DFT results

RbRhTe2 (No. 166), carriers: electrons / PBEsol, with HSE06's band energies / electron mobility from full matrix elements, along the best axis 1400 cm²/(V s) / electron mobility in the basal plane, where the crystal is tetragonal, trigonal or hexagonal 1400 cm²/(V s) / electron mobility along c, where the crystal is tetragonal, trigonal or hexagonal 290 cm²/(V s) / weighted electron mobility 850 cm²/(V s) / momentum relaxation time of electrons 150 fs / size of the Seebeck coefficient with 10¹⁸ electrons per cm³, by that model 400 μV/K
chalcopyrite CuGaS2, carriers: both / PBEsol, with HSE06's band energies / electron mobility from full matrix elements, along the best axis 930 cm²/(V s) / electron mobility in the basal plane, where the crystal is tetragonal, trigonal or hexagonal 930 cm²/(V s) / electron mobility along c, where the crystal is tetragonal, trigonal or hexagonal 830 cm²/(V s) / weighted electron mobility, the mobility times the density-of-states mass to the power 3/2 80 cm²/(V s) / momentum relaxation time of electrons 110 fs / size of the Seebeck coefficient with 10¹⁸ electrons per cm³, by that model 240 μV/K
LiTaCoGa (No. 216), carriers: electrons / PBEsol, with HSE06's band energies / electron mobility from full matrix elements, along the best axis 22 cm²/(V s) / weighted electron mobility, the mobility times the density-of-states mass to the power 3/2 220 cm²/(V s) / momentum relaxation time of electrons 29 fs / size of the Seebeck coefficient with 10¹⁸ electrons per cm³, by that model 640 μV/K / acoustic phonons' share of the electrons' resistance, to the nearest 5% 10 % / electrons' density-of-states mass on HSE06's bands 4.59 mₑ
BSb (No. 216), carriers: both / PBEsol, with HSE06's band energies / electron mobility from full matrix elements, along the best axis 450 cm²/(V s) / weighted electron mobility, the mobility times the density-of-states mass to the power 3/2 870 cm²/(V s) / momentum relaxation time of electrons 85 fs / size of the Seebeck coefficient with 10¹⁸ electrons per cm³, by that model 470 μV/K / acoustic phonons' share of the electrons' resistance, to the nearest 5% 90 % / electrons' density-of-states mass on HSE06's bands 1.55 mₑ